KC4O3N2H4Br (P21/c) was studied in r2SCAN meta-GGA, where its net magnetization equals 0.00 μ_B/atom.